Simulation summary

| Crystal | Case | Theory | Remark | Result |
|---|---|---|---|---|
| hydroxylated (-111) surface of monoclinic HfO2 with 2.3 terminal and 2.3 bridging OH groups per nm² | surface O atom (bonded to 2 Hf, and to Hf of the adsorbate; 0.6 Å below the adsorbate-free surface's top heavy atom) beside the adsorbed product of the step O-H* + HfI4 → O-HfI3* + HI, adsorbed at a surface density of 0.76 × 10¹⁴ per cm² | PBEsol ΔSCF on r2SCAN+rVV10 geometries | its lab check passed, but had no case like this; the product may have lower forms | core-level O 1s binding energy (from the vacuum level of the adsorbate-free surface, calibrated to one measured line) 535.51 eV; core-level O 1s binding-energy shift (relative to the substrate's own line) 0.16 eV |
| CH3-functionalized a-SiO2 with 4.1 Si-CH3 sites per nm² | O atom (in C3H6O2; bonded to H and C; donating an H bond to O) of reacted EtCOOH (turned into C4H9O2 (with CH3 from the slab, on Si)), adsorbed at a surface density of 0.69 × 10¹⁴ per cm² | r2SCAN ΔSCF on r2SCAN+rVV10 geometries | its lab check passed, but had no case like this; one small patch, and a learned potential made the glass; other products may be lower | core-level O 1s binding energy (from the vacuum level of the adsorbate-free surface, calibrated to one measured line) 537.90 eV; core-level O 1s binding-energy shift (relative to the substrate's own line) 0.56 eV; initial-state part of the O 1s shift (relative to the substrate's own line) -0.04 eV; final-state (screening) part of the O 1s shift (relative to the substrate's own line) 0.60 eV |
| amorphous Al2O3 bearing 7.2 OH groups per square nanometer | surface O atom (bonded to H, and to Si of the adsorbate; donating an H bond to O; 0.9 Å below the adsorbate-free surface's top heavy atom) beside reacted SiCl2 (turned into Cl2HOSi (with OH from the slab, on Al)), adsorbed at a surface density of 0.90 × 10¹⁴ per cm² | PBEsol ΔSCF on r2SCAN+rVV10 geometries | its lab check passed, but had no case like this; one small patch, and a learned potential made the glass; the surface is metastable, as it has a lower form; other products may be lower | core-level O 1s binding energy (from the vacuum level of the adsorbate-free surface, calibrated to one measured line) 536.93 eV; core-level O 1s binding-energy shift (relative to the substrate's own line) 0.89 eV |